Calculated properties

LiTlCdO$_{3}$ (C2/m) | r2SCAN | magnetization M: 0.00 μ_B/atom
CdInAlTe4 (I-4) | r2SCAN+rVV10 | magnetization M: 0.00 μ_B/atom
rock-salt SnSe (Fm-3m) | r2SCAN+rVV10 | magnetization M: 0.00 μ_B/atom
Ni3P-type Ta$_{3}$Ge | r2SCAN+rVV10 | magnetization M: 0.00 μ_B/atom
Th$_{2}$PoO$_{6}$ (Imm2) | r2SCAN | magnetization M: 0.00 μ_B/atom
CdGeN$_{2}$ (cadmium germanium nitride) (P4$_{1}$2$_{1}$2) | r2SCAN | magnetization M: 0.00 μ_B/atom
TaTe (P6$_{3}$/m) | optB86b-vdW | magnetization M: 0.00 μ_B/atom
CsBa2Al2H11 (I4/mmm) | r2SCAN | magnetization M: 0.00 μ_B/atom